Simulation summary

[r²SCAN ΔSCF on r²SCAN+rVV10 geometries] Si(100)-2×1 surface saturated with H–Si–Si–NH2 dimers, all oriented the same way within a row, surface Si atom (bonded to 2 Si, and to O and Ru of the adsorbate; 2.4 Å below the adsorbate-free surface's top heavy atom) beside reacted RuO4 (split into ORu (on Si) and 3 × O (on Si)), 0.85 nm⁻² coverage (remark: its lab check passed, but had no case like this; other products may be lower): BE(Si 2p3/2) relative to E_vac of the surface prior to adsorption (single-line experimental calibration) = 104.03 eV, silicon 2p3/2 core-electron binding energy shift (ΔCEBE) from the same level in the substrate = 0.78 eV, initial-state component of the Si 2p3/2 binding energy shift with respect to the substrate line = 0.58 eV, ΔBE_final(Si 2p3/2) vs. substrate peak = 0.20 eV
[HSE06 ΔSCF on r²SCAN+rVV10 geometries] pristine β-Si3N4(0001), surface Si atom (bonded to 3 N and H; 0.4 Å below the adsorbate-free surface's top heavy atom; one of 2 alike) beside reacted B2H6 (split into B2H5 (on N and Si) and H (on Si)), 0.67 nm⁻² coverage (remark: its lab check passed, but had no case like this; the surface is metastable, as it has a lower form; other products may be lower): BE(Si 2p3/2) relative to E_vac of the surface prior to adsorption (single-line experimental calibration) = 107.21 eV, silicon 2p3/2 core-electron binding energy shift (ΔCEBE) from the same level in the substrate = 0.40 eV